Q: What does HSEsol give for BS₃Y₄ (space group Cmmm)?
A: The average volume per atom is 20 Å3/atom.

Task: estimate the PBEsol result for AlAu₃Pd₄ (space group I4/mmm).
Answer: average volume per atom 15 Å3/atom

Task: estimate the r²SCAN result for C₃NbTa₂W (space group R3m).
Answer: average volume per atom 12 Å3/atom

Q: What does GAM give for PdVW (space group P4/nmm)?
A: The average volume per atom is 15 Å3/atom.